First-principles data

Formula  Space group  Case  Theory  Remark  CBM effective mass [m0]
triclinic C20H10I8O4  No. 2  -  r2SCAN+D3(BJ)  doubtful  2.56
zinc-blende BeSe  F-43m  -1% biaxial strain in the (111) plane  WC  -  0.33